Crystal, System, Method, Remark, Result
"Ru (0001), bare", "HfCl4 adsorbed on a full inhibitor layer of trichloro(propyl)silane (bound by Si(nPr)Cl3 → SiC3H7Cl* + 2 Cl*; 1.3 per nm²), less one molecule per cell,, 1.57 nm² surface unit cell", transition-state theory on optB88-vdW//r²SCAN+rVV10, not checked against measurements; with estimated vibrations, Arrhenius parameter E_a of molecular desorption at 250 °C 2.44 eV; base-10 logarithm of the rate constant for desorption of the intact molecule in s⁻¹ at 150 °C -11.5; base-10 logarithm of the rate constant for desorption of the intact molecule in s⁻¹ at 250 °C -6.0; base-10 logarithm of the rate constant for desorption of the intact molecule in s⁻¹ at 350 °C -2.2
"Cu (111), bare", "dichlorobis(cyclopentadienyl)hafnium adsorbed on a full inhibitor layer of aniline (bound by aniline → C6H6N* + ½ H2; 5.4 per nm²), less one molecule per cell,, 1.48 nm² surface unit cell", transition-state theory on r²SCAN+rVV10, not checked against measurements; with estimated vibrations, Arrhenius parameter E_a of molecular desorption at 250 °C 0.54 eV; log10(A_des / s⁻¹) for molecular desorption at 250 °C 17.6; base-10 logarithm of the rate constant for desorption of the intact molecule in s⁻¹ at 150 °C 11.2; base-10 logarithm of the rate constant for desorption of the intact molecule in s⁻¹ at 250 °C 12.4
"W (110), bare", "HfCl4 adsorbed on a full inhibitor layer of 1,3-diisopropylimidazol-2-ylidene (bound by IiPr → C9H15N2* + ½ H2; 1.3 per nm²), 1.48 nm² surface unit cell", transition-state theory on rev-vdW-DF2//r²SCAN+rVV10, not checked against measurements; with estimated vibrations, Arrhenius parameter E_a of molecular desorption at 250 °C 2.00 eV; base-10 logarithm of the rate constant for desorption of the intact molecule in s⁻¹ at 150 °C -5.6; base-10 logarithm of the rate constant for desorption of the intact molecule in s⁻¹ at 250 °C -1.0; base-10 logarithm of the rate constant for desorption of the intact molecule in s⁻¹ at 350 °C 2.1
a-TiO2 with an OH site density of 4.1 sites/nm², "(2,4-dimethylpentadienyl)(ethylcyclopentadienyl)ruthenium adsorbed, 1.46 nm² surface unit cell", transition-state theory on HSE06-D3(BJ)//r²SCAN+rVV10, not checked against measurements; one patch of a glass that a learned potential made, Arrhenius parameter E_a of molecular desorption at 250 °C 1.57 eV; base-10 logarithm of the rate constant for desorption of the intact molecule in s⁻¹ at 150 °C -0.8; base-10 logarithm of the rate constant for desorption of the intact molecule in s⁻¹ at 250 °C 2.8; base-10 logarithm of the rate constant for desorption of the intact molecule in s⁻¹ at 350 °C 5.2; base-10 logarithm of the rate constant for desorption of the intact molecule in s⁻¹ at 450 °C 6.9
amorphous Si3N4 with 4.3 NH2 and 4.3 NH per nm², "(cyclopentadienyl)tris(dimethylamido)hafnium adsorbed on a full inhibitor layer of 1,2,4-triazole (bound by triazole + NH2* → C2H2N3* + NH3; 3.4 per nm²), less one molecule per cell,, 1.16 nm² cell", transition-state theory on ωB97M-V//r²SCAN+rVV10, not checked against measurements; one patch of a glass that a learned potential made; the slab has a lower form; with estimated vibrations, Arrhenius parameter E_a of molecular desorption at 250 °C 1.20 eV; base-10 logarithm of the rate constant for desorption of the intact molecule in s⁻¹ at 150 °C 4.8; base-10 logarithm of the rate constant for desorption of the intact molecule in s⁻¹ at 250 °C 7.6; base-10 logarithm of the rate constant for desorption of the intact molecule in s⁻¹ at 350 °C 9.4
a-SiO2 with an OH site density of 4.1 sites/nm², "methoxo(methyl)bis(methylcyclopentadienyl)hafnium adsorbed on a full inhibitor layer of bis(dimethylamino)dimethylsilane (bound by SiMe2(NMe2)2 + H* → SiC4H12N* + C2H7N; 2.1 per nm²), 1.45 nm² surface unit cell", transition-state theory on ωB97M-V//r²SCAN+rVV10, not checked against measurements; one patch of a glass that a learned potential made; the slab has a lower form; with estimated vibrations, Arrhenius parameter E_a of molecular desorption at 250 °C 0.94 eV; base-10 logarithm of the rate constant for desorption of the intact molecule in s⁻¹ at 150 °C 7.5; base-10 logarithm of the rate constant for desorption of the intact molecule in s⁻¹ at 250 °C 9.7; base-10 logarithm of the rate constant for desorption of the intact molecule in s⁻¹ at 350 °C 11.1
a-HfO2 with an OH site density of 6.7 sites/nm², "MoOF4 adsorbed, 1.19 nm² surface unit cell", transition-state theory on optB88-vdW//r²SCAN+rVV10, not checked against measurements; includes a rearrangement of the surface; one patch of a glass that a learned potential made; the adsorbed molecule has a nearly broken bond, Arrhenius parameter E_a of molecular desorption at 250 °C 2.12 eV; base-10 logarithm of the rate constant for desorption of the intact molecule in s⁻¹ at 150 °C -7.3; base-10 logarithm of the rate constant for desorption of the intact molecule in s⁻¹ at 250 °C -2.5; base-10 logarithm of the rate constant for desorption of the intact molecule in s⁻¹ at 350 °C 0.8; base-10 logarithm of the rate constant for desorption of the intact molecule in s⁻¹ at 450 °C 3.1
"Mo (110), bare", "TaCl5 adsorbed on a full inhibitor layer of aniline (bound by aniline → C6H6N* + ½ H2; 2.6 per nm²), less one molecule per cell,, 1.54 nm² surface unit cell", transition-state theory on rev-vdW-DF2//r²SCAN+rVV10, not checked against measurements; with estimated vibrations, Arrhenius parameter E_a of molecular desorption at 400 °C 3.32 eV; base-10 logarithm of the rate constant for desorption of the intact molecule in s⁻¹ at 250 °C -14.4; base-10 logarithm of the rate constant for desorption of the intact molecule in s⁻¹ at 400 °C -7.2; base-10 logarithm of the rate constant for desorption of the intact molecule in s⁻¹ at 550 °C -2.7